DFT results

Ca2PdH5 (space group Immm, #71), wavelength: 633, thickness: 10 | r²SCAN+rVV10, for the best-conducting or the mean polarisation | energy of the lowest plasmon for the best-conducting or the mean polarisation: 2.93 eV